DFT results

orthorhombic K<sub>2</sub>CoTe<sub>2</sub> in Ibam, no. 72
functional: r2SCAN+rVV10
density ρ: 3.83 g cm⁻³
E<sub>compound</sub> − E<sub>competing</sub> phases: 21 meV per atom
energy of cohesion: 3.16 eV atom⁻¹

HfVSi in Pnma
functional: r2SCAN
density ρ: 9.01 g cm⁻³
energy of cohesion: 6.00 eV atom⁻¹
electronic DOS g(E<sub>F</sub>): 0.58 per eV per atom